Simulation summary

Compound	Symmetry	Case	Functional	Remark	Result	expt.
nadorite (ClO2PbSb)	-	(100) surface, 8.5-Å-thick slab	DFT-HSE06	-	calculated electronic band gap 2.13 eV	-
orthorhombic CGeSi4	Imm2	-	DFT (LDA)	-	electronic density of states near the Fermi level (within about 0.2 eV) 0.050 states/eV per atom	-
cubic Li2PbSn	Fm-3m	(110) surface, 9.9-Å-thick slab	DFT-HSE06	doubtful: the step to a band edge, which was taken from another method's bands, may not hold here	calculated electronic band gap 0.00 eV	-
monoclinic ordered Ga0.5Al0.5P0.75As0.25	Cm	(010) surface, 7.8-Å-thick slab	WC	-	IP 5.47 eV	-
orthorhombic Li2O5Si2	Ccc2	chlorine-on-oxygen substitution (Cl_O) (2-fold site), on 1 of 20 sublattice sites	DFT (LDA)	-	total spin moment per cell 1 μ_B; largest local spin magnetic moment μ_spin 0.157 μ_B	-
Al2O3	-	(0001) film, about 13 Å thick, with Ga for the outermost Al	DFT-PBEsol	-	conduction band minimum below the vacuum level 2.34 eV	-
YMn2GeC	Cmcm	-	DFT-PBEsol	-	magnetic moment 0.52 μB per atom	-
MnFe	P4/mmm	(110) surface, 6.9 Å film	DFT-PBEsol	doubtful	surface energy per unit area 3.82 J m-2	-
hexagonal ReRu3	P63/mmc	-	DFT-PBEsol	-	ΔH_f -0.08 eV/atom	-
cubic ordered Al0.25Ga0.75Sb	P-43m	-	DFT-r2SCAN	-	transverse elastic wave velocity in the polycrystal 2.572 km s⁻¹; Debye temperature (elastic) 276.8 K	-
L10 GaTi	-	(110) surface, 3.9-Å-thick slab	DFT-PBEsol	-	electronic density of states near the Fermi level (within about 0.2 eV) 2.108 states/eV per atom	-
Bi4Sb4SeS3Te8	-	sheet	DFT-PBE	doubtful	IP 4.03 eV	-
Mg4ZnO5	-	(100) film, about 13 Å thick ({211} on the underlying cubic axes)	DFT-r2SCAN	-	calculated electronic band gap 0.52 eV	-
monoclinic NbO4Y	P2/c	neutral hydrogen interstitial (H_i), 24-atom supercell	DFT-PBE	doubtful	largest local spin magnetic moment μ_spin 0.282 μ_B	-
Cd3HgS4	P-43m	-	DFT-PBEsol	-	G_VRH 16.95 GPa; VRH-averaged elastic modulus E 46.57 GPa; mixing enthalpy with respect to F-43m HgS and F-43m CdS 2.326 meV per atom; ν_H 0.374; aggregate compressional wave velocity V_P 3.897 km s⁻¹; transverse elastic wave velocity in the polycrystal 1.750 km s⁻¹	-
rhombohedral Bi	-	(0001) surface, 11.5-Å-thick slab	DFT (LDA)	-	nearest-neighbor distance averaged over all atoms 3.048 angstrom; slab thickness between the outermost nuclei 9.359 angstrom; minimum interatomic distance 3.047 angstrom	-
Au2ZnSiO4	P-3m1	N substituting for O (3-fold site), 25% N	PBE+D3(BJ)	doubtful	electronic density of states near the Fermi level (within about 0.4 eV) 0.391 states/eV per atom	-
A15 GeNb3	-	neutral carbon interstitial (C_i), 32-atom supercell	DFT-PBEsol	-	electronic density of states near the Fermi level (within about 0.4 eV) 0.889 states/eV per atom	-
orthorhombic tridymite (O2Si)	C2221	(110) surface, 13.1-Å-thick slab	DFT (LDA)	-	conduction band minimum below the vacuum level 5.28 eV	O2Si (phase not stated): electron affinity = 0.9 eV
trigonal ordered Mg0.5Cd0.5Se	P3m1	(11-20) surface, 4.3-Å-thick slab	DFT-PBEsol	-	conduction band minimum below the vacuum level 3.51 eV	-
wurtzite AlAs	P63mc	neutral hydrogen interstitial (H_i), 36-atom supercell	HSEsol	-	calculated maximum gap around the Fermi energy 2.034 eV; calculated electronic gap between occupied and empty levels 0.082 eV; total spin moment per cell 1 μ_B; largest local spin magnetic moment μ_spin 0.065 μ_B	undoped AlAs (F-43m): band gap = 2.16 eV (298 K)
orthorhombic MgO3Si	Pnma	(001) surface, 4.8-Å-thick slab	rigid-ion Morse (force field)	-	surface energy per unit area 1.77 J m-2	-
monoclinic GaGdO3	C2/m	(001) surface, 11.6-Å-thick slab	DFT-PBEsol	-	surface energy per unit area 1.72 J m-2	-
triclinic ordered In0.5Ga0.5P0.5As0.5	P1	neutral phosphorus-site vacancy (V_P) (site 1 of 3), 24-atom supercell	DFT-PBE	-	average outward breathing displacement of the defect's nearest neighbours -0.151 angstrom; maximum atomic displacement in the host lattice 0.420 angstrom	-